{"formula": "BO₆Sc₃", "sg": "Pnma, no. 62", "xc": "r²SCAN", "crystallographic density Dx [g/cm3]": 3.71, "energy above the convex hull of competing phases [meV per atom]": 35, "atomization energy per atom [eV per atom]": 7.04}
{"formula": "BFeHO₉P₂Rb", "sg": "P2₁/c, no. 14", "xc": "r²SCAN+U", "largest atom-resolved magnetic moment [Bohr magnetons]": 4.04, "magnetization [T]": 0.00, "energy by which FM order is favored over the best competing order [meV per magnetic atom]": -13}